First-principles data

formula & space group & functional & volume-normalised absorption cross-section of a small spherical particle in water over 400–700 nm [μm²/μm³] & volume-normalised absorption cross-section of a small spherical particle in water over 700–1350 nm [μm²/μm³] \\
\hline
MgZrP$_2$ & R$\bar{3}$m & r2SCAN meta-GGA & 15 & 2.6 \\